[r²SCAN+rVV10//rev-vdW-DF2] adsorbed HF + adsorbed O → adsorbed OH + adsorbed F over Mo(111) (remark: the same calculation in rev-vdW-DF2 missed its lab check): activation barrier from reactants adsorbed at infinite separation = 0.22 eV
[rev-vdW-DF2] elementary step CH3OH* + Cl* → CH3O* + HCl* on Ru(0001) (remark: this method missed its lab check; only an estimate, as no saddle converged): activation barrier from reactants adsorbed at infinite separation = 1.42 eV
[optB88-vdW//rev-vdW-DF2] reaction Rh(CH2CHCHCH2)(Cp)* + H* → Rh(CH2CHCHCH2)* + CpH* on Rh(111) (remark: the same calculation in rev-vdW-DF2 missed its lab check; the saddle is only one stage's, and another may be higher; a lower path, on which other bonds change too, may exist; DFT didn't follow the whole path): activation barrier from reactants adsorbed at infinite separation = 1.42 eV
[optB88-vdW//rev-vdW-DF2] reaction Ir(CH2CHCHCH2)(Cp)* + H* → Ir(CH2CHCHCH2)* + CpH* on Ir(111) (remark: the same calculation in rev-vdW-DF2 missed its lab check; the path may rise further; only an estimate, as no saddle converged): activation barrier from reactants adsorbed at infinite separation = 1.18 eV